Computed values

DFT (LDA) gives InGaS2 (P21/m) (+2.4% biaxial strain in the (010) plane, other dimensions held) an energy relative to the unstrained cell of 4.072 meV/atom and a mean in-plane stress, positive in tension of 1.125 GPa.
BLYP predicts that rock-salt tin telluride (Fm3̄m) (under uniaxial strain of +1% in the [110] direction) has an energy relative to the unstrained cell of 0.531 meV/atom and a uniaxial stress, positive in tension of 0.474 GPa.
DFT (LDA) predicts that MgZn4SSe4 (I-4m2) (+2% uniaxial strain along [001]) has an energy relative to the unstrained cell of 1.366 meV/atom and a uniaxial stress, positive in tension of 1.006 GPa.
MACE-MPA-0 (machine-learned potential) gives rhombohedral Cd1 Pb2 Se4 Sn1 (R3m) (under uniaxial strain of -1.6% in the [0001] direction) an energy relative to the unstrained cell of 0.868 meV/atom and a uniaxial stress, positive in tension of -0.612 GPa.